Calculated properties

Q: What does HISS give for hydrogen interstitial defect in a-In-Sc-O, In/Sc = 5/1 (averaged over sites) (remark: a learned potential made the glass; leaves out levels buried in the valence band, so may be too shallow)?
A: The occupied Kohn-Sham level of H relative to the CBM, charge state -1 is -2.79 eV.